Simulation summary

| formula | space group | case | method | average DOS within approximately ±0.4 eV of the Fermi level [states/eV per atom] | spin polarization near E_F [%] | total magnetic moment per cell [μB] | maximum local spin moment [μB] |
|---|---|---|---|---|---|---|---|
| Al2Pd2Ce | Cmme | lithium atom occupying a palladium lattice site (4-fold site), sublattice concentration 1/12 | r2SCAN | 0.899 | 22.70 | 6.813 | 0.916 |